Computed values

Formula, Space group, Case, Theory, Remark, Average DOS within approximately ±0.4 eV of the Fermi level [states/eV per atom]
9R-barium ruthenium trioxide, -, -2.4% uniaxial strain along [11-20], HSE, "doubtful: the average over energy may be far from the value at the Fermi level itself, and can even change the other way", 0.355
La2ScRhZn2, I4/mmm, -, SG4, -, 0.868